1. 2H-tungsten(IV) selenide, Nb–N complex (Nb_W–N_Se), 2H polytype, lattice fixed to experiment, defect charge -1, point group Cs: RPBE average distance between the defect N atom and 2 neighboring W atoms 2.007 Å